## fluorinated monoclinic HfO2(-111) surface at a F coverage of 18.3 nm⁻², ligand transfer F* + NbCl5 → Cl* + NbFCl4, which hands Cl to a top Hf atom (originally bonded to 5 F and 3 O), 1.31 nm² surface cell
ωB97M-V//r2SCAN+rVV10 results
remark: r2SCAN+rVV10 missed its lab check on barriers; a higher saddle may lie on the way; the starting site has a lower form; the surface is metastable, as it has a lower form
activation barrier relative to the adsorbed state: 0.72 eV
transition-state energy vs. reactants at infinite separation: -0.27 eV
barrier for the reverse step, starting from the adsorbed products: 0.74 eV

## gas-phase dissociative ionization e⁻ + RhMe(CO)4 → Rh(CO)4 + CH3⁺ + 2 e⁻
PBE0-D3(BJ)//ωB97X-D3(BJ) results
remark: not checked against measurements
Eth (thermochemical, 0 K): 11.90 eV

## amorphous SiO2 with 4.1 OH per nm², reaction O-H* + AlMe2(OiPr) → O-AlMe(OiPr)* + CH4 (AlMe2(OiPr) = isopropoxodimethylaluminium) at a full inhibitor layer of (dimethylamino)trimethylsilane (bound by SiMe3(NMe2) + H* → SiC3H9* + C2H7N; 2.8 per nm²), 1.45 nm² cell
optB88-vdW//r2SCAN+rVV10 results
remark: not checked against measurements; one patch of a glass that a learned potential made; the slab has a lower form
ETS − E(separated reactants): 0.21 eV
activation energy from the adsorbed state: 1.02 eV
ETS(inhibited) − ETS(uninhibited), each at its best site: 1.35 eV
reaction energy with the products still adsorbed, referenced to the separated reactants: -2.32 eV
overall energy change of reaction from isolated reactants to isolated products: -2.09 eV

## gas-phase dissociative electron attachment e⁻ + Rh(acac)(C2H4)2 → Rh(C2H4)2⁻ + acac, acac: acetylacetonato
ωB97M-V//ωB97X-D3(BJ) results
remark: not checked against measurements
Eth (thermochemical, 0 K): 2.72 eV

## a-CaMgSi2O6, reaction Si-O + H2O → Si-OH + H-O of one molecule with one Si-O bond, one site chosen for a low-lying TS, bond length 1.61 Å, attacked Si neighbors: 4 O, leaving O neighbors: 1 Si + 3 Ca, angles to the bond: 94°, 105°, 136°
transition-state theory on r2SCAN+rVV10 results
remark: not checked against measurements; a learned potential made the glass; other bonds change too; may be several orders of magnitude too high; the search is unsure in glasses with a metal; the highest of 2 saddles; the attacked bond doesn't fully break; no tunnelling or back reaction
log10 per-bond rate (s⁻¹, equilibrated with 1 bar of gas, 25 °C): -4.2

## a-In–Ga–Zn–O with cation ratio In:Ga:Zn = 2:1:3, O atom (bonded to 2 Ga and 1 Zn at 1.85 to 1.91 Å), non-defective cell, melt-quench realization 1
DFT-r2SCAN results
remark: such values missed their lab check; a learned potential made the glass
C_Q(¹⁷O): 4.93 MHz
EFG asymmetry parameter η: 0.28

## elementary step Rh(CH2CHCH)* + * → Rh* + CH2CHCH* on Rh(111)
optB88-vdW//rev-vdW-DF2 results
remark: this method puts whole depositions too far uphill
ΔE_rxn (species adsorbed separately): 0.44 eV

## gaseous HfH(NMe2)⁻, doublet, anion of: (dimethylamido)hydridohafnium
ωB97X-D3(BJ) results
central atom–ligand distance d(Hf–H): 1.948 angstrom
Hf–N interatomic distance: 2.062 angstrom
H-Hf-N bond angle: 132 °

## product complex of the gas-phase protolysis Mo(CH2CHCH2)Cp(CO)2 + HI → MoCpI(CO)2 + CH3CHCH2, S = 0
PW6B95-D3(BJ)//ωB97X-D3(BJ) results
remark: not checked against measurements
H_rel (298 K, separated reactants as zero): -93.3 kJ mol⁻¹

## cubic diamond (carbon), diffusion of carbon-site indium via carbon vacancies, path: the lowest for long-range travel, charge +1
DD-r2SCAN results
remark: the same calculation in r2SCAN missed its lab check
lowest principal value of the elastic dipole difference, saddle point minus orientation-averaged ground state (positive = expansive): -17.6 eV
second-largest eigenvalue of the migration dipole tensor P_sad − ⟨Pgs⟩, ground state averaged over its orientations, positive sign for dilation: 20.8 eV
max. principal value of the migration dipole tensor, transition state minus orientational average of the ground state (> 0 for expansion): 61.7 eV

## gas-phase dissociative electron attachment e⁻ + InH2(OMe) → InH2 + OCH3⁻
B2GP-PLYP-D3(BJ)//ωB97X-D3(BJ) results
remark: not checked against measurements
Eth (thermochemical, 0 K): 1.88 eV

## hcp ruthenium metal, diffusion of ruthenium-site zinc via ruthenium vacancies, path: the lowest for long-range travel
RPBE results
remark: a rival form or path lies close; the same calculation in PBEsol missed its lab check
lowest principal value of the elastic dipole difference, saddle point minus orientation-averaged ground state (positive = expansive): -1.1 eV
second-largest eigenvalue of the migration dipole tensor P_sad − ⟨Pgs⟩, ground state averaged over its orientations, positive sign for dilation: 0.2 eV
max. principal value of the migration dipole tensor, transition state minus orientational average of the ground state (> 0 for expansion): 11.6 eV

## tantalum metal [Im-3m]
DFT-r2SCAN results
lattice parameter a: 3.303 angstrom
experiment: a = 3.29 Å (bcc, 298 K)

## reaction cyclo[C(CH2CH3)CH2CH2CHCH]* → EtCpH* + H* on Si-terminated IrSi(011) (axes b < a < c), EtCpH: 1-ethylcyclopentadiene
rev-vdW-DF2 results
C-H separation at the saddle point for the dissociating bond: 1.77 angstrom
magnitude of the TS imaginary frequency with the slab atoms held fixed: 387 cm⁻¹
net atomic Bader charges summed over the adsorbate in the transition state: -0.99 e
ZPE(TS) − ZPE(reactant state): -0.19 eV

## polar orthorhombic (Pca21) ZrO2 with Y on 6.25% of the cation sites, Ga on 6.25% of the cation sites and compensating vacancies on 3.12% of the O sites, stress-free, one quasi-random Zr28Y2Ga2O62 cell, single domain, axis 1 the long one and 3 along the polarization as counted from fluorite
DFT-HSE06 results
remark: not checked against measurements; the polar phase is strongly distorted; functionals disagree widely
piezoelectric coefficient d33: -2.8 pm/V
effective d33,f of a film clamped by its substrate, along c: -3.59 pm/V

## the aqueous cleavage of the In-O bond of In(OH)2(H2O)-OSn(OH)3 (a cluster model of an oxide of In, Ga, Zn or Sn, such as IGZO or ITO) by H3PO4, 3 further explicit waters, etchant at 1 mol/L, a path on which the metal first binds the new group
LC-ωPBE-D3(BJ)/SMD//B3LYP-D4 results
remark: this method missed its lab check; the change with temperature is unreliable; the metal has fewer neighbors than in many solids, so may react far more easily than its film; the metal may hold too few waters; ωB97M-V's barriers on metals are below measured ones; forms with a further bridge, which can be much lower, were left out
common logarithm of the transition-state theory (TST) rate per bond per second in 1 molar etchant at 80 °C: 6.2
common logarithm of the transition-state theory (TST) rate per bond per second in 1 molar etchant at 160 °C: 7.4

## bixbyite In2O3 [Ia-3], interstitial N, charge 0, spin 1/2, about C1 symmetry, nucleus: In with 6 O at 2.07 to 2.30 Å, 2.99 Å from the atom with the most spin
DFT-HSE06 results
remark: the isotropic part lacks core polarization
¹¹⁵In isotropic hyperfine constant: -48.8 MHz
¹¹⁵In anisotropic HF coupling A_aniso (A∥ = A_iso + 2A_aniso): 0.96 MHz

## InAl7N8 [Cm], interstitial Ar, an ordered alloy
DFT-HSE06 results
remark: the carriers may be the host's own; a lower state may be missing; this method missed its lab check
highest stable charge state: 2 e
q_min (lowest stable charge state): 0.00 e

## low-density a-InGaZnO4 model with ρ = 5.53 g·cm⁻³, O atom (bonded to 1 In, 1 Ga and 2 Zn; 3.21 Å from the defect) at an O vacancy holding two H (charge +2; as one H on metal and a hydroxyl; the missing O was bonded to 3 In and 1 Ga; nearest metals Ga at 1.9 Å, In at 2.3 Å, In at 2.4 Å, In at 2.6 Å and In at 3.5 Å)
DFT-r2SCAN results
remark: such values missed their lab check; a learned potential made the glass; includes a lasting rearrangement of the glass
C_Q(¹⁷O): 1.64 MHz
EFG asymmetry parameter η: 0.64

## the gas-phase dissociative electron attachment e⁻ + BiI2 → BiI + I⁻
ωB97M-V//ωB97X-D3(BJ) results
remark: not checked against measurements
Eth (thermochemical, 0 K): -1.31 eV

## Sc-doped wurtzite AlN with Sc on 41.7% of cation sites, (0001) layer, -2% biaxial strain, one quasi-random Al28Sc20N48 structure, lowest polarization-inversion path found with no constraint on the path, 48 formula units
DFT-r2SCAN results
remark: not checked against measurements
polarisation switching barrier: 67.1 meV per formula unit

## gas-phase reaction chd → cyclo[CH2CHCHCHCHCH] + H, chd: 1,3-cyclohexadiene
RPBE//PBE0-D3(BJ) results
ΔrH(298 K): 279.9 kJ mol⁻¹

## gaseous SnH2F, name: fluorodihydridotin
ωB97M-V//ωB97X-D3(BJ) results
energy change on structural relaxation of the cation after vertical ionization: -1.02 eV
energy change of the anion on relaxation from the neutral geometry: -0.56 eV

## gaseous SnCl3
ωB97M-V//PBE0-D3(BJ) results
ground-state multiplicity: 2